Calculated properties

smithsonite (ZnCO₃) / G0W0 with spin-orbit coupling / calculated energy gap 6.92 eV